Calculations on holmium-doped ZrO2, monoclinic P21/c polymorph, 6.25% cation-site substitution, 1.56% of O sites vacant as compensation (stress-free, one quasi-random Zr30Ho2O63 cell) with r2SCAN+rVV10 yield an average dynamical charge of Ho, Born (transverse) of 3.91 e, an average dynamical charge of Zr, Born (transverse) of 5.27 e and an average dynamical charge of O, Born (transverse) of -2.63 e.